AsGa3InSb3 (R3m) by PET-OMat-S (machine-learned potential) -> ΔHf -0.14 eV/atom
Si5CGe4 (Cm) by DFT (LDA) (remark: doubtful: it includes the strain energy of another functional's geometry) -> ΔHf 0.19 eV/atom
α′-Ag3In (Pm-3m) by optB86b-vdW (remark: doubtful: it includes the strain energy of another functional's geometry) -> ΔHf -0.03 eV/atom
Mg2Al2Se3Te2 (P-3m1), sheet, 1 layer by rVV10 -> ΔHf -0.84 eV/atom
Ag3AuLa3 (Imm2) by r2SCAN+SOC (remark: doubtful: it includes the strain energy of another functional's geometry) -> ΔHf -0.43 eV/atom
In3MgSr4 (R-3m) by PET-MAD-S 1.6 (machine-learned potential) -> ΔHf -0.44 eV/atom
O6RuSb2Sr3 (P-3m1) by DFT-PBEsol -> ΔHf -1.77 eV/atom
AgCa4Pd3Zn2 (C2) by r2SCAN+SOC (remark: doubtful: it includes the strain energy of another functional's geometry) -> ΔHf -0.59 eV/atom
SSc2 (P4/nmm) by MS-PBEl (remark: doubtful: it includes the strain energy of another functional's geometry) -> ΔHf -1.24 eV/atom
Hf2TaSe6 (R-3), sheet, 1 layer by vdW-DF-C09 (remark: doubtful: it includes the strain energy of another functional's geometry) -> ΔHf -1.05 eV/atom
HfTe (P4/nmm), two-dimensional structure, number of layers: 1 by MS0 (remark: doubtful: it includes the strain energy of another functional's geometry) -> ΔHf -0.67 eV/atom
Ge2Ti3Zr (I4mm) by DFT-HSE06 (remark: doubtful: it includes the strain energy of another functional's geometry) -> ΔHf -0.69 eV/atom